According to r²SCAN (VASP, relaxed, spin orbit: False), Sn for Si in plane 3 (site 3, with 1 Ni, 1 Ge and 3 Si as neighbours) at a contact of amorphous Ni0.50(Si,Ge)0.50 on Si0.5Ge0.5, sample 3 has a segregation energy relative to the bulk of -0.279 eV, a change in electron Schottky barrier height of -0.0805 eV and a V$_{doped}$ − V$_{undoped}$ of 9.92 Å^3. At the PET-MAD (a learned potential) level, a (10-14) grain boundary in Ru with S for its tight atom shows a per-defect segregation energy of -1.37 eV, a grain boundary energy of 0.752 J/m² and an excess volume of 0.494 angstrom.